Calculated properties

## Ag₃Pt in Pm-3m, No. 221
DFT-PBEsol results
energy of formation: 0.01 eV per atom

## HfZrS4 in P21/m, (010) surface, 3.8 Å film
PET-OMAD-S (machine-learned potential) results
surface energy: 0.47 J/m²